{"formula": "hexagonal MgN6", "sg": "#176", "case": "wavelength: 800, thickness: 10", "xc": "DFT (PBEsol)", "difference in reflectivity between polarization directions at a wavelength of 800 nm [points]": 20}